Relaxed structures from a DFT study of interstitial Zn at the Ga core of the Lomer edge dislocation in GaAs (F-43m)

They can include metastable forms and reference structures, such as a clean host or a free molecule. Learned potentials proposed many of the starting structures, and made any amorphous part.

The defect in the dipole's cell (As280Ga280Zn, charge +2), relaxed in r2SCAN:
561
Lattice="19.9079 -20.1493 -2.0116 19.9108 20.1493 1.9971 0 0 16.0337" pbc="T T T"
Ga 19.891 -18.01 -0.006
As 18.038 -16.503 -0.007
As 21.961 -16.547 -0.007
Ga 24.43 -12.278 -0.011
Ga 20.434 -12.242 -0.007
Ga 16.543 -12.134 -0.004
Ga 12.632 -11.972 -0.002
As 26.52 -10.9 -0.015
As 22.452 -10.812 -0.01
As 10.618 -10.665 0
As 14.637 -10.669 -0.003
As 18.527 -10.744 -0.005
Ga 8.628 -6.681 0.002
Ga 12.605 -6.674 0
Ga 16.504 -6.551 -0.004
Ga 20.381 -6.478 -0.009
Ga 24.39 -6.476 -0.012
Ga 28.473 -6.387 -0.015
Ga 32.575 -6.388 -0.016
As 10.613 -5.366 0.002
As 6.723 -5.225 0
As 14.5 -5.208 0.001
As 18.369 -5.037 -0.008
As 22.332 -5.033 -0.01
As 26.366 -4.982 -0.013
As 34.682 -4.984 -0.015
As 30.524 -4.863 -0.014
Ga 9.223 -1.313 0.042
Ga 5.364 -0.919 -0.01
Ga 1.47 -0.764 -0.002
Ga 15.785 -0.843 -0.014
Ga 19.743 -0.751 -0.01
Ga 23.756 -0.704 -0.01
Ga 37.287 -0.708 -0.015
Ga 27.833 -0.624 -0.012
Ga 33.215 -0.624 -0.014
Ga 11.954 -1.19 0.062
Zn 10.357 0.868 0.819
As 10.934 3.048 1.89
As 19.516 -19.407 2.001
Ga 18.277 -15.09 1.999
Ga 22.235 -15.134 2.003
As 20.313 -13.662 1.999
As 24.328 -13.727 1.998
As 16.469 -13.508 2.001
Ga 18.529 -9.35 1.999
Ga 22.458 -9.366 1.994
Ga 26.507 -9.403 1.989
Ga 10.618 -9.327 2.004
Ga 14.629 -9.326 2.002
As 8.607 -8.011 2.008
As 12.625 -8.008 2.005
As 16.575 -7.919 2
As 20.476 -7.899 1.996
As 24.472 -7.938 1.991
As 28.515 -7.887 1.988
Ga 10.618 -4.053 2.007
Ga 6.805 -3.884 2.006
Ga 14.404 -3.844 1.996
Ga 18.19 -3.633 1.999
Ga 22.153 -3.604 1.995
Ga 26.234 -3.526 1.992
Ga 34.81 -3.53 1.99
Ga 30.522 -3.368 1.991
As 12.419 -2.508 2.039
As 5.065 -2.253 2.026
As 16.142 -2.215 2.003
As 20.074 -2.154 1.997
As 24.078 -2.122 1.995
As 36.966 -2.125 1.99
As 28.232 -2.027 1.993
As 32.815 -2.027 1.991
Ga 7.537 1.687 2.038
Ga 13.287 1.967 1.999
Ga 3.912 2.081 2.012
Ga 17.282 2.097 1.998
Ga 21.24 2.143 1.996
Ga 25.153 2.205 1.996
Ga 35.897 2.205 1.991
Ga 28.799 2.684 1.995
Ga 32.255 2.685 1.994
As 6.049 3.543 2
As 15.156 3.513 1.993
As 19.167 3.597 1.996
As 23.101 3.643 1.997
As 26.782 3.94 1.996
As 34.271 3.942 1.993
As 30.527 4.284 1.995
Ga 8.61 7.704 1.986
Ga 12.641 7.714 1.986
Ga 16.723 7.867 1.995
Ga 20.714 7.903 1.996
Ga 24.604 8.011 1.997
Ga 28.515 8.175 1.997
As 10.621 9.227 1.992
As 14.636 9.255 1.994
As 18.697 9.336 1.996
As 22.618 9.402 1.996
As 26.509 9.477 1.998
Ga 24.631 13.583 1.996
Ga 16.749 13.669 1.996
Ga 20.752 13.659 1.996
As 18.805 15.111 1.996
As 22.764 15.096 1.995
As 8.78 -2.544 2.059
Ga 19.924 -18.005 4.003
As 22.018 -16.56 4.003
As 18.058 -16.506 4.003
Ga 24.423 -12.275 4.002
Ga 20.431 -12.24 4.003
Ga 16.541 -12.132 4.006
Ga 12.631 -11.97 4.007
As 26.517 -10.901 3.988
As 22.448 -10.808 4
As 10.617 -10.663 4.01
As 14.636 -10.667 4.007
As 18.525 -10.742 4.004
Ga 8.63 -6.674 4.012
Ga 12.605 -6.667 4.008
Ga 16.499 -6.549 4.002
Ga 20.381 -6.478 4.001
Ga 24.39 -6.477 3.996
Ga 28.473 -6.388 3.993
Ga 32.574 -6.389 3.992
As 10.615 -5.359 4.019
As 6.723 -5.223 4.018
As 14.5 -5.202 4.004
As 18.368 -5.038 4.003
As 22.332 -5.034 3.999
As 26.366 -4.983 3.996
As 34.681 -4.985 3.994
As 30.524 -4.863 3.994
Ga 9.402 -1.21 4.019
Ga 11.848 -1.18 4.017
Ga 5.441 -0.881 4.046
Ga 1.483 -0.76 4.013
Ga 15.729 -0.823 4.008
Ga 19.73 -0.75 4.002
Ga 23.752 -0.703 3.999
Ga 37.291 -0.707 3.996
Ga 27.831 -0.623 3.998
Ga 33.216 -0.624 3.996
As 13.547 0.537 3.99
As 3.615 0.683 4.021
As 17.601 0.693 4.003
As 21.616 0.743 4.001
As 25.64 0.817 4.001
As 35.409 0.819 3.996
As 29.285 1.347 3.999
As 31.768 1.348 3.998
Ga 10.638 4.589 4.044
Ga 6.377 4.927 4.041
Ga 14.877 4.916 4.009
Ga 18.913 5.012 4.003
Ga 22.868 5.056 4.001
Ga 26.688 5.31 4.001
Ga 34.368 5.312 3.999
Ga 30.528 5.582 4
As 8.589 6.171 3.979
As 12.667 6.18 3.978
As 16.823 6.423 4.005
As 20.833 6.485 4.003
As 24.676 6.639 4.002
As 28.521 6.845 4.002
As 32.535 6.846 4
Ga 10.618 10.737 3.997
Ga 14.638 10.747 3.998
Ga 18.684 10.777 4.002
Ga 22.611 10.792 4.001
Ga 26.515 10.818 4.003
As 16.672 12.21 4
As 20.665 12.244 4.002
As 24.565 12.222 4.003
As 12.628 12.262 3.999
Ga 18.977 16.538 4.002
Ga 22.924 16.489 4.008
As 21.056 17.987 4.004
As 7.64 0.455 4.09
As 19.535 -19.405 6.007
Ga 18.281 -15.089 6.007
Ga 22.242 -15.133 6.007
As 20.317 -13.663 6.007
As 24.335 -13.734 6.002
As 16.471 -13.508 6.01
Ga 22.456 -9.364 6.004
Ga 26.508 -9.405 5.996
Ga 10.619 -9.321 6.013
Ga 14.628 -9.322 6.011
Ga 18.527 -9.348 6.008
As 8.608 -8.006 6.019
As 12.625 -8.002 6.015
As 16.574 -7.916 6.008
As 20.474 -7.898 6.006
As 24.472 -7.939 5.999
As 28.515 -7.888 5.996
Ga 10.619 -4.011 6.013
Ga 6.84 -3.854 6.015
Ga 14.392 -3.84 6.007
Ga 18.183 -3.627 6.006
Ga 22.152 -3.603 6.004
Ga 26.234 -3.526 6
Ga 34.812 -3.528 5.999
Ga 30.523 -3.368 5.999
As 8.79 -2.495 6.016
As 12.438 -2.485 6.009
As 5.08 -2.244 6.047
As 16.134 -2.213 6.008
As 20.072 -2.153 6.006
As 24.076 -2.122 6.003
As 36.97 -2.124 6
As 28.231 -2.027 6.001
As 32.816 -2.027 6
Ga 8.147 1.935 6.036
Ga 13.104 1.899 6.003
Ga 4.013 2.095 6.02
Ga 17.215 2.097 6.005
Ga 21.215 2.144 6.004
Ga 25.143 2.206 6.005
Ga 35.909 2.207 6
Ga 28.796 2.685 6.004
Ga 32.258 2.685 6.002
As 10.618 3.056 6.011
As 6.205 3.468 6.019
As 15.024 3.468 6.005
As 19.122 3.588 6.006
As 23.084 3.641 6.006
As 26.776 3.939 6.005
As 34.277 3.94 6.003
As 30.527 4.283 6.004
Ga 8.608 7.699 5.998
Ga 12.634 7.701 5.995
Ga 16.722 7.87 6.008
Ga 20.713 7.905 6.007
Ga 24.603 8.013 6.007
Ga 28.515 8.177 6.006
As 10.619 9.224 5.996
As 14.63 9.25 5.998
As 18.696 9.338 6.008
As 22.618 9.403 6.007
As 26.508 9.479 6.008
Ga 24.634 13.584 6.009
Ga 16.748 13.669 6.006
Ga 20.752 13.66 6.009
As 18.805 15.111 6.007
As 22.764 15.095 6.016
Ga 19.933 -18.002 8.009
As 22.027 -16.56 8.008
As 18.062 -16.507 8.01
Ga 24.426 -12.28 8.005
Ga 20.43 -12.238 8.011
Ga 16.541 -12.131 8.014
Ga 12.631 -11.968 8.016
As 26.512 -10.894 8.003
As 22.45 -10.81 8.007
As 10.618 -10.659 8.019
As 14.636 -10.664 8.016
As 18.523 -10.738 8.014
Ga 8.637 -6.661 8.019
Ga 12.601 -6.657 8.016
Ga 16.498 -6.548 8.013
Ga 20.379 -6.475 8.009
Ga 24.391 -6.478 8.005
Ga 28.473 -6.388 8.002
Ga 32.575 -6.389 8
As 10.617 -5.341 8.018
As 6.731 -5.211 8.022
As 14.502 -5.202 8.014
As 18.366 -5.036 8.01
As 22.332 -5.034 8.007
As 26.366 -4.983 8.004
As 34.683 -4.984 8.002
As 30.524 -4.864 8.002
Ga 9.404 -1.216 8.02
Ga 11.839 -1.216 8.021
Ga 5.527 -0.818 8.025
Ga 15.708 -0.821 8.009
Ga 1.511 -0.749 8.018
Ga 19.718 -0.746 8.008
Ga 23.746 -0.702 8.007
Ga 37.303 -0.703 8.003
Ga 27.829 -0.623 8.006
Ga 33.221 -0.623 8.004
As 7.733 0.529 8.021
As 13.506 0.529 8.011
As 3.652 0.693 8.021
As 17.58 0.695 8.008
As 21.606 0.745 8.008
As 25.636 0.817 8.008
As 35.417 0.819 8.003
As 29.285 1.346 8.007
As 31.77 1.348 8.006
Ga 10.616 4.632 7.999
Ga 6.39 4.921 8.018
Ga 14.847 4.913 8.006
Ga 18.9 5.012 8.009
Ga 22.863 5.057 8.01
Ga 26.686 5.311 8.009
Ga 34.369 5.313 8.007
Ga 30.528 5.583 8.008
As 8.579 6.201 8.005
As 12.656 6.198 7.999
As 16.807 6.412 8.007
As 20.826 6.482 8.01
As 24.673 6.638 8.011
As 28.521 6.846 8.011
As 32.535 6.847 8.009
Ga 10.617 10.735 8.005
Ga 14.635 10.743 8.005
Ga 18.684 10.779 8.012
Ga 22.613 10.793 8.012
Ga 26.518 10.822 8.013
As 16.67 12.209 8.008
As 20.665 12.245 8.014
As 24.566 12.223 8.015
As 12.627 12.261 8.006
Ga 18.984 16.542 8.011
Ga 22.941 16.501 8.022
As 21.064 17.99 8.015
As 19.534 -19.404 10.013
Ga 18.282 -15.09 10.014
Ga 22.244 -15.134 10.01
As 20.318 -13.664 10.013
As 24.336 -13.733 10.009
As 16.471 -13.509 10.016
Ga 22.456 -9.365 10.01
Ga 26.507 -9.404 10.008
Ga 10.62 -9.317 10.023
Ga 14.626 -9.318 10.02
Ga 18.522 -9.343 10.019
As 8.612 -7.998 10.025
As 12.625 -7.994 10.023
As 16.569 -7.907 10.025
As 20.474 -7.898 10.012
As 24.472 -7.938 10.01
As 28.515 -7.886 10.006
Ga 10.618 -4.009 10.022
Ga 6.842 -3.85 10.025
Ga 14.395 -3.847 10.023
Ga 18.182 -3.626 10.012
Ga 22.151 -3.603 10.011
Ga 26.233 -3.526 10.008
Ga 34.816 -3.528 10.006
Ga 30.524 -3.369 10.007
As 8.79 -2.494 10.024
As 12.444 -2.496 10.027
As 5.106 -2.216 10.022
As 16.13 -2.213 10.01
As 20.069 -2.151 10.012
As 24.074 -2.122 10.011
As 36.976 -2.123 10.006
As 28.231 -2.027 10.009
As 32.819 -2.027 10.007
Ga 8.175 1.93 10.009
Ga 13.075 1.923 10.001
Ga 4.033 2.105 10.018
Ga 17.204 2.101 10.009
Ga 21.21 2.145 10.011
Ga 25.141 2.206 10.012
Ga 35.913 2.208 10.007
Ga 28.796 2.684 10.011
Ga 32.259 2.685 10.01
As 10.62 3.094 9.995
As 6.226 3.471 10.015
As 15.014 3.471 10.009
As 19.116 3.588 10.011
As 23.081 3.64 10.013
As 26.776 3.937 10.012
As 34.279 3.94 10.01
As 30.528 4.282 10.011
Ga 8.602 7.715 10.01
Ga 12.634 7.71 10.004
Ga 16.716 7.864 10.01
Ga 20.712 7.905 10.014
Ga 24.604 8.014 10.015
Ga 28.517 8.179 10.015
As 10.618 9.231 10.01
As 14.631 9.254 10.009
As 18.692 9.333 10.013
As 22.619 9.404 10.016
As 26.51 9.481 10.017
Ga 24.645 13.594 10.016
Ga 16.751 13.672 10.011
Ga 20.759 13.666 10.017
As 18.809 15.113 10.014
As 22.772 15.101 10.024
Ga 19.924 -18.005 12.017
As 22.019 -16.559 12.015
As 18.058 -16.506 12.017
Ga 24.428 -12.276 12.01
Ga 20.432 -12.239 12.016
Ga 16.541 -12.132 12.02
Ga 12.632 -11.971 12.022
As 26.52 -10.9 12.014
As 22.45 -10.809 12.014
As 10.618 -10.663 12.023
As 14.636 -10.666 12.021
As 18.526 -10.742 12.019
Ga 8.636 -6.662 12.032
Ga 12.603 -6.658 12.029
Ga 16.489 -6.538 12.033
Ga 20.379 -6.478 12.016
Ga 24.389 -6.476 12.013
Ga 28.473 -6.387 12.01
Ga 32.576 -6.388 12.008
As 10.618 -5.341 12.028
As 6.738 -5.2 12.038
As 14.49 -5.183 12.045
As 18.366 -5.038 12.014
As 22.331 -5.034 12.015
As 26.365 -4.983 12.012
As 34.684 -4.984 12.01
As 30.525 -4.863 12.011
Ga 9.411 -1.178 11.994
Ga 11.841 -1.188 12.008
Ga 1.508 -0.75 12.023
Ga 5.519 -0.816 12.015
Ga 15.718 -0.819 12.007
Ga 19.722 -0.748 12.015
Ga 23.748 -0.703 12.015
Ga 37.302 -0.704 12.011
Ga 27.83 -0.623 12.014
Ga 33.221 -0.623 12.012
As 7.725 0.542 12.014
As 13.52 0.538 12.003
As 3.649 0.696 12.02
As 17.586 0.698 12.012
As 21.608 0.745 12.015
As 25.637 0.817 12.016
As 35.417 0.819 12.011
As 29.286 1.346 12.015
As 31.77 1.348 12.014
Ga 10.62 4.63 11.984
Ga 6.393 4.924 12.007
Ga 14.849 4.916 12.008
Ga 18.902 5.012 12.014
Ga 22.864 5.056 12.017
Ga 26.687 5.31 12.016
Ga 34.37 5.312 12.014
Ga 30.529 5.582 12.015
As 8.584 6.201 12.015
As 12.659 6.202 12.011
As 16.809 6.413 12.014
As 20.827 6.481 12.016
As 24.674 6.637 12.017
As 28.521 6.844 12.017
As 32.536 6.846 12.015
Ga 10.617 10.739 12.014
Ga 14.642 10.752 12.009
Ga 18.686 10.778 12.014
Ga 22.62 10.798 12.02
Ga 26.522 10.827 12.02
As 16.675 12.213 12.014
As 20.668 12.243 12.016
As 24.574 12.231 12.024
As 12.628 12.263 12.015
Ga 18.99 16.544 12.018
Ga 22.961 16.521 12.019
As 21.073 17.995 12.018
As 19.509 -19.405 14.02
Ga 18.279 -15.091 14.022
Ga 22.24 -15.134 14.016
As 20.317 -13.663 14.02
As 24.337 -13.729 14.015
As 16.471 -13.509 14.024
Ga 18.53 -9.35 14.024
Ga 22.458 -9.366 14.019
Ga 26.508 -9.403 14.015
Ga 10.619 -9.326 14.029
Ga 14.629 -9.325 14.027
As 8.608 -8.011 14.029
As 12.625 -8.006 14.027
As 16.575 -7.919 14.027
As 20.476 -7.899 14.021
As 24.472 -7.938 14.018
As 28.516 -7.887 14.014
Ga 10.624 -4.032 14.044
Ga 18.188 -3.635 14.017
Ga 22.152 -3.604 14.019
Ga 26.234 -3.527 14.017
Ga 34.812 -3.529 14.014
Ga 30.523 -3.369 14.015
As 8.816 -2.488 14.001
As 12.398 -2.453 14.047
As 5.073 -2.244 13.995
As 16.142 -2.214 14.01
As 20.072 -2.153 14.019
As 24.076 -2.122 14.018
As 36.97 -2.124 14.013
As 28.232 -2.027 14.017
As 32.816 -2.027 14.015
Ga 13.122 1.91 14.002
Ga 8.153 1.962 13.98
Ga 4.013 2.096 14.019
Ga 17.224 2.097 14.015
Ga 21.219 2.144 14.019
Ga 25.145 2.205 14.02
Ga 35.91 2.206 14.015
Ga 28.797 2.684 14.019
Ga 32.259 2.685 14.018
As 10.638 3.078 14.005
As 6.204 3.477 14.016
As 15.037 3.477 14.015
As 19.128 3.59 14.018
As 23.087 3.641 14.021
As 26.778 3.938 14.02
As 34.278 3.94 14.018
As 30.528 4.283 14.02
Ga 8.612 7.702 14.024
Ga 12.651 7.728 14.001
Ga 16.726 7.871 14.012
Ga 20.716 7.904 14.018
Ga 24.606 8.013 14.02
Ga 28.517 8.177 14.021
As 10.623 9.231 14.019
As 14.643 9.264 14.012
As 18.699 9.338 14.018
As 22.621 9.403 14.02
As 26.511 9.479 14.021
Ga 24.649 13.598 14.03
Ga 16.752 13.67 14.02
Ga 20.757 13.662 14.019
As 18.809 15.112 14.02
As 22.771 15.098 14.013
Ga 6.837 -3.845 14.051
Ga 14.38 -3.816 14.058
As 7.573 0.504 15.961
As 13.627 0.559 16.025
As 3.596 0.696 16.026
As 17.624 0.702 16.021
As 21.624 0.744 16.023
As 25.643 0.817 16.024
As 35.407 0.819 16.019
As 29.285 1.347 16.023
As 31.768 1.348 16.023
Ga 10.714 4.635 15.967
Ga 6.397 4.934 15.995
Ga 14.885 4.926 16.011
Ga 18.918 5.012 16.022
Ga 22.871 5.055 16.025
Ga 26.69 5.31 16.024
Ga 34.369 5.312 16.022
Ga 30.53 5.582 16.024
As 8.615 6.174 16.03
As 12.701 6.226 16.003
As 16.832 6.426 16.017
As 20.837 6.485 16.023
As 24.678 6.638 16.025
As 28.523 6.845 16.025
As 32.536 6.846 16.023
Ga 10.619 10.739 16.022
Ga 14.64 10.748 16.022
Ga 18.685 10.777 16.024
Ga 22.612 10.791 16.025
Ga 26.517 10.819 16.027
As 16.673 12.211 16.025
As 20.666 12.244 16.024
As 24.566 12.221 16.025
As 12.629 12.263 16.024
Ga 18.982 16.539 16.024
Ga 22.933 16.493 16.018
As 21.063 17.989 16.021
